the aqueous equilibrium [Ti(C2O4)(OH)2(H2O)2] + C2H2O4 ⇌ [Ti(C2O4)2(H2O)3] + H2O, ligand, in any protonation state: oxalate by r²SCAN-D4/SMD//B3LYP-D4 with no outer waters (remark: not checked against measurements, and ωB97M-V/SMD's mean absolute error on binding constants is 9.3 log units) -> log K value for the reaction at 25 °C -0.3
Ru(OH)4(H2O)2 + C5H8O2 = Ru(C5H7O2)(OH)3(H2O) + 2 H2O (aqueous), ligand, in any protonation state: acetylacetonate by r²SCAN-D4/SMD//B3LYP-D4 with no outer waters (remark: not checked against measurements, and ωB97M-V/SMD's mean absolute error on binding constants is 9.3 log units) -> log K value for the reaction at 25 °C 11.5
aqueous reaction [As(HPO4)(OH)4]⁻ + H3PO4 → [As(H2PO4)2(OH)4]⁻, ligand, in any protonation state: phosphate by PBE0-D3(BJ)/SMD//B3LYP-D4 with no outer waters (remark: not checked against measurements, and ωB97M-V/SMD's mean absolute error on binding constants is 9.3 log units) -> log K value for the reaction at 25 °C 1.1
reaction [MoO2(C2O4)(H2O)2] + C2H2O4 ⇌ [MoO2(C2HO4)2(H2O)] + H2O in aqueous solution, ligand, in any protonation state: oxalate by ωB97M-V/C-PCM//B3LYP-D4 with no outer waters (remark: not checked against measurements, and ωB97M-V/SMD's mean absolute error on binding constants is 9.3 log units) -> log K value for the reaction at 25 °C 0.0
the aqueous equilibrium [VO2(OH)2]⁻ + C6H6O2 ⇌ [VO(C6H4O2)(OH)2]⁻ + H2O, ligand, in any protonation state: catecholate by PBE0-D3(BJ)/SMD//B3LYP-D4 with 12 explicit outer waters (remark: not checked against measurements, and ωB97M-V/SMD's mean absolute error on binding constants is 2.5 log units) -> log K value for the reaction at 25 °C -1.3
formation of [VO(C4H4O6)(OH)(H2O)2] from [VO(OH)3] and C4H6O6 in aqueous solution, ligand, in any protonation state: L-tartrate by r²SCAN-D4/SMD//B3LYP-D4 with 12 explicit outer waters (remark: not checked against measurements, and ωB97M-V/SMD's mean absolute error on binding constants is 2.5 log units) -> log K value for the reaction at 25 °C 2.3
Zr(OH)4(H2O)2 + C4H7NO4 = Zr(C4H5NO4)(OH)2(H2O)2 + 2 H2O (aqueous), ligand, in any protonation state: iminodiacetate by PBE0-D3(BJ)/SMD//B3LYP-D4 with no outer waters (remark: not checked against measurements, and ωB97M-V/SMD's mean absolute error on binding constants is 9.3 log units) -> log K value for the reaction at 25 °C 14.6
reaction [ReO3(OH)(H2O)] + C4H6O6 ⇌ [ReO3(C4H5O6)(H2O)] + H2O in aqueous solution, ligand, in any protonation state: L-tartrate by r²SCAN-D4/SMD//B3LYP-D4 with 12 explicit outer waters (remark: not checked against measurements, and ωB97M-V/SMD's mean absolute error on binding constants is 2.5 log units; a species may have a lower form) -> log K value for the reaction at 25 °C 4.8
the aqueous equilibrium [Sb(OH)6]⁻ + C2H2O4 ⇌ [Sb(C2O4)(OH)4]⁻ + 2 H2O, ligand, in any protonation state: oxalate by ωB97M-V/C-PCM//B3LYP-D4 with no outer waters (remark: not checked against measurements, and ωB97M-V/SMD's mean absolute error on binding constants is 9.3 log units) -> log K value for the reaction at 25 °C 12.3
the aqueous equilibrium [Ge(C6H4O2)(OH)4]²⁻ + C6H6O2 ⇌ [Ge(C6H4O2)2(OH)2]²⁻ + 2 H2O, ligand, in any protonation state: catecholate by LC-ωPBE-D3(BJ)/SMD//B3LYP-D4 with no outer waters (remark: not checked against measurements, and ωB97M-V/SMD's mean absolute error on binding constants is 9.3 log units) -> log K value for the reaction at 25 °C 11.5
the aqueous equilibrium [NbO(OH)3(H2O)2] + C2H4O2 ⇌ [NbO(C2H3O2)(OH)2(H2O)2] + H2O, ligand, in any protonation state: acetate by ωB97M-V/SMD//B3LYP-D4 with 12 explicit outer waters (remark: not checked against measurements, and ωB97M-V/SMD's mean absolute error on binding constants is 2.5 log units) -> log K value for the reaction at 25 °C 3.0, standard reaction free energy ΔG° at 25 °C -17.2 kJ/mol
the aqueous equilibrium [Zr(OH)4(H2O)2] + C6H5NO2 ⇌ [Zr(C6H4NO2)(OH)3(H2O)] + 2 H2O, ligand, in any protonation state: picolinate by ωB97M-V/SMD//B3LYP-D4 with no outer waters (remark: not checked against measurements, and ωB97M-V/SMD's mean absolute error on binding constants is 9.3 log units) -> log K value for the reaction at 25 °C 9.5, standard reaction free energy ΔG° at 25 °C -54.1 kJ/mol